Simulation summary

## 4-atom Ir cluster on bare Ti-terminated TiN(111), lowest-energy structure found, unreacted with the surface
PBEsol results
remark: the same calculation in r2SCAN+rVV10 missed its lab check; includes a change of the slab's own moment; a larger cell may hold a lower, longer shape; the slab's magnetism may be an artefact
energy per metal atom referenced to the bulk phase of the metal: -0.34 eV
binding energy per atom relative to free atoms (positive = bound): 8.71 eV
binding energy relative to separate adsorbed clusters of 2 and 2 atoms (positive if bound): 0.31 eV

## low-density a-InGaZnO4 (ρ = 5.53 g/cm³), In atom (bonded to 5 O and 1 H; to 5 O without the defect; 2.07 Å from the defect) at an O vacancy holding one H (charge +1; as H on metal; the missing O was bonded to 3 In and 1 Ga; nearest metals Ga at 1.9 Å, In at 2.2 Å, In at 2.4 Å, In at 2.6 Å and Zn at 3.3 Å)
r2SCAN results
remark: such values missed their lab check, which had only other elements; a learned potential made the glass; includes a lasting rearrangement of the glass; the sign means little, as η is near 1
quadrupole coupling constant C_Q of ¹¹⁵In: -247 MHz
quadrupolar asymmetry: 0.99

## reaction Ru(dmbd)(CO)3* → Ru(CO)3* + dmbd* on Ru(0001) precovered with 7.5 H per nm², 1.59 nm² cell, dmbd: 2,3-dimethylbutadiene
optB88-vdW//rev-vdW-DF2 results
remark: the same calculation in rev-vdW-DF2 missed its lab check on clean surfaces' barriers; a ligand is bound by another atom than usual; DFT didn't follow the whole path
forward activation barrier from the adsorbed reactant: 1.41 eV

## clean p(2×2)-reconstructed Ge(100) surface with asymmetric dimers, methylsilane adsorbed, slab cell with a surface area of 1.28 nm²
transition-state theory on r2SCAN+rVV10 results
Arrhenius E_a for molecular desorption at 250 °C: 0.44 eV
lg(A/s⁻¹) for desorption of the undissociated molecule, T = 250 °C: 15.5
log10 of the rate coefficient for molecular desorption in s⁻¹ at 150 °C: 10.2
log10 of the rate coefficient for molecular desorption in s⁻¹ at 250 °C: 11.2
log10 of the rate coefficient for molecular desorption in s⁻¹ at 350 °C: 11.9
log10 of the rate coefficient for molecular desorption in s⁻¹ at 450 °C: 12.3

## a free-standing (110) film of 8 cation layers cut from monoclinic (P21/c) ZrO2, with 5 H2O taken up on each face per 39 Å² cell
r2SCAN+rVV10 results
remark: not checked against measurements; some molecules are loosely bound and turn easily; sensitive to the arrangement of H; the k-mesh can miss a band edge
E_vac − E_VBM averaged over both surfaces: 6.79 eV
E_vac − E_CBM averaged over both faces: 2.46 eV
calculated VBM–CBM gap (counting any surface states): 4.3 eV

## amorphous indium gallium oxide with an atomic In:Ga ratio of 3:1, O atom (neighbours Ga at 1.83 Å (which has 4 O), In at 2.11 Å (5 O), In at 2.19 Å (6 O)), pristine structure from quench run 1, 1 eV line broadening, absolute energy scale set by the measured peak of ZnO
r2SCAN with half a core hole results
remark: not checked against measurements; a learned potential made the glass
σ_peak (O K-edge absorption, 1st of 3 peaks): 1.27 Mb
O K-edge XANES peak height (absolute cross section, 2nd of 3 peaks): 0.96 Mb
oxygen K-edge X-ray absorption cross section at peak 3 of 3: 0.93 Mb

## amorphous Si3N4 with 4.3 NH2 and 4.3 NH per 100 Å² of surface, HfCl4 adsorbed on a full inhibitor layer of acetic acid (bound by AcOH + NH2* → C2H3O2* + NH3; 4.3 per nm²), less one molecule per cell,, slab cell with a surface area of 1.16 nm²
transition-state theory on ωB97M-V//r2SCAN+rVV10 results
remark: not checked against measurements; one patch of a glass that a learned potential made; the slab has a lower form; with estimated vibrations
Arrhenius E_a for molecular desorption at 250 °C: 2.29 eV
log10 of the rate coefficient for molecular desorption in s⁻¹ at 150 °C: -10.2
log10 of the rate coefficient for molecular desorption in s⁻¹ at 250 °C: -5.0
log10 of the rate coefficient for molecular desorption in s⁻¹ at 350 °C: -1.5

## a free-standing (110) film of 2 cation layers cut from tetragonal (P42/nmc) HfO2, indexed on a 3.6 × 3.6 × 5.2 Å cell, bare, held to its symmetry
r2SCAN+rVV10 results
remark: not checked against measurements; keeps its phase only while its symmetry is held; the k-mesh can miss a band edge
mean electron affinity χ of the two faces, referenced to the bulk conduction band minimum: 2.50 eV

## Ag on Ti's site in amorphous TiSi, mean over sites
r2SCAN results
remark: not checked against measurements; a learned potential made the glass
substitutional energy with respect to bulk silver and bulk titanium: 1.96 eV

## SiHCl3 on Ir(111) precovered with 0.25 ML O in fcc sites, (2×2) cell, adsorbed as the whole molecule, 0.98 per square nanometre
r2SCAN+rVV10 results
remark: partly dissociated, with a bond stretched by over 18%; at best metastable, as a reacted form is lower in r2SCAN+rVV10
shortest Si-Ir bond length between adsorbate and surface: 2.46 Å
shortest Cl-Ir bond length between adsorbate and surface: 2.40 Å
shortest Si-O bond length between adsorbate and surface: 1.83 Å
largest change in Si–Cl bond distance upon adsorption: 0.370 Å
largest change in Si–H bond distance upon adsorption: 0.000 Å

## gas-phase reaction Al(N(CH3)2)2(CH3O) → AlH(N(CH3)2)2 + HCHO
ωB97M-V//PBE0-D3(BJ) results
remark: this method missed its lab check on main-group barriers; the saddle lies below the separated products
ΔH‡(298 K), single step: 206.4 kJ mol⁻¹

## zinc blende Al0.75Sc0.25N doped with 33.3% Ga on the cation sites, stress-free, Al20Ga16Sc12N48 SQS supercell, one configuration
r2SCAN+rVV10 results
remark: not checked against measurements
energy relative to the wurtzite-type (B4) structure: 77.6 meV per formula unit

## amorphous SiO2 with 4.1 OH/nm², reaction O-H* + AlEt3 → O-AlEt2* + C2H6 (AlEt3 = triethylaluminium) at a full inhibitor layer of (dimethylamino)trimethylsilane (bound by SiMe3(NMe2) + H* → SiC3H9* + C2H7N; 2.8 per nm²), less one molecule per cell,, 1.45 nm² surface unit cell, gas-phase pressure of 10 Pa
transition-state theory on r2SCAN+rVV10 results
remark: not checked against measurements; one patch of a glass that a learned potential made; the slab has a lower form; with estimated vibrations
log10 of the desorption rate constant of the gaseous product in s⁻¹ at 250 °C: 12.8
log10 of the reactive uptake coefficient at 250 °C: -2.6

## gas-phase dissociative electron attachment e⁻ + SiMe2(vinyl) → SiMe(vinyl)⁻ + CH3
PBE0-D3(BJ)//ωB97X-D3(BJ) results
remark: not checked against measurements
thermodynamic threshold energy at 0 K: 1.92 eV

## clean NiSi(010) surface (indexed in Pnma with b as the shortest axis), surface Ni atom (bonded to 4 Si, and to F of the adsorbate; 0.1 Å above the adsorbate-free surface's top heavy atom) beside intact adsorbed WF6, at a coverage of 0.89/nm²
r2SCAN+rVV10 results
remark: the thin slab distorts; the surface is metastable, as it has a lower form; partly dissociated, with a bond stretched by over 18%; at best metastable, as a reacted form is lower
smallest bonded Ni–Si distance: 2.21 Å
maximum Ni–Si bond length: 2.35 Å
distance from surface Ni to the bonded F atom of the adsorbate: 2.15 Å

## tetragonal Al3Zr, structure optimized with r2SCAN
LAK + Boltzmann transport with a constant mean free path results
remark: not checked against measurements
orbital contribution to the transverse MR ratio (3-axis avg., B·λ = 100 T·nm): 1.1 %
orbital contribution to the transverse MR ratio (3-axis avg., B·λ = 1000 T·nm): 41 %
longitudinal orbital MR (three-axis average, field × mean free path = 100 T nm): 0.54 %
longitudinal orbital MR (three-axis average, field × mean free path = 1000 T nm): 19 %

## the gas-phase dissociative ionization e⁻ + Ir(SiH3)(CO)2 → Ir(SiH3)(CO) + CO⁺ + 2 e⁻
CCSD(T)//ωB97X-D3(BJ) results
remark: not checked against measurements
thermodynamic threshold energy at 0 K: 15.91 eV

## In-Ga-Zn oxide (amorphous, 3:1:2 metal atomic ratio), O atom (bonded to 4 In; 3.70 Å from the defect) at interstitial H (charge +1; as a hydroxyl; nearest metals Ga at 2.7 Å, In at 2.8 Å, In at 2.8 Å, In at 2.8 Å and Zn at 2.9 Å)
HSE06 on r2SCAN geometries results
remark: such values missed their lab check; a learned potential made the glass; includes a lasting rearrangement of the glass
¹⁷O quadrupole coupling constant (C_Q): -3.42 MHz

## fluorinated (-111) facet of m-ZrO2 carrying 18.0 F per square nanometre, reaction Zr* + 4 F* + 4 HI(g) → Zr vacancy + ZrI4(g) + 4 HF(g) at a top Zr atom (originally bonded to already come out onto the surface, 6.4 Å from its site, and has 6 F), 1.33 nm² cell of a rebuilt version of the surface
rev-vdW-DF2//r2SCAN+rVV10 results
remark: r2SCAN+rVV10 missed its lab check on which materials etch; the surface has many rebuilt forms, and lower ones may exist; the surface is metastable, as it has a lower form
overall reaction energy per removed atom: 3.33 eV

## bare W(110), reaction [S]* + Ta(NtBu)(NMe2)3 → NMe2* + [S]Ta(NtBu)(NMe2)2* (Ta(NtBu)(NMe2)3 = (tert-butylimido)tris(dimethylamido)tantalum) at a full inhibitor layer of butanethiol (bound by BuSH → C4H9* + S* + ½ H2; 2.7 per nm²), 1.48 nm² cell, gas at 10 Pa
transition-state theory on r2SCAN+rVV10 results
remark: not checked against measurements; from a constrained structure, not a true saddle; with estimated vibrations
log₁₀ of the Arrhenius prefactor for the surface reaction starting from the adsorbed state, in s⁻¹, at 250 °C: 9.1
decadic logarithm of the rate coefficient in s⁻¹ for reaction out of the adsorbed state at 250 °C: -11.1

## sinoite (Si2N2O), nitrogen-on-oxygen antisite (N_O), charge -1, Cs symmetry, atom: the defect's N, with 2 Si as neighbours
r2SCAN results
∠(Si–N–Si): 139 °

## wurtzite Ga0.75Sc0.25N with In on 4.17% of the cation sites, stress-free, one quasi-random Ga34Sc12In2N48 cell, single domain
r2SCAN+rVV10 results
e33^clamped-ion: -0.87 C m⁻²
internal-strain part of the piezoelectric stress constant e33: 2.40 C m⁻²
C33 at fixed internal atomic coordinates: 377 GPa

## amorphous indium gallium oxide with an atomic In:Ga ratio of 1:1, O atom (bonded to 1 In and 3 Ga at 1.88 to 2.34 Å), sample 3, generated by quenching, no defect introduced
r2SCAN results
remark: such values missed their lab check; a learned potential made the glass; the sign means little, as η is near 1
¹⁷O quadrupole coupling constant (C_Q): -3.23 MHz
quadrupolar asymmetry: 0.93

## beta-SiC, hydrogen-for-carbon substitution (H_C), defect charge +1, off-center H resembling an interstitial next to a vacancy, scattering by free carriers excluded, 1e20 defects per cm³
PBEsol (partly with r2SCAN force constants) + T-matrix and Boltzmann transport results
remark: the same calculation in r2SCAN missed its lab check on dopants that give free carriers; the defect's scattering is probably a little low; may not be converged in the phonon mesh; from a small supercell, whose images affect the defect strongly
phonon thermal conductivity at 300 K with mean free paths limited to 20 nm by boundary scattering: 27.9 W m-1 K-1
phonon thermal conductivity at 300 K with mean free paths limited to 100 nm by boundary scattering: 55.3 W m-1 K-1
phonon thermal conductivity at 300 K with mean free paths limited to 1000 nm by boundary scattering: 83.4 W m-1 K-1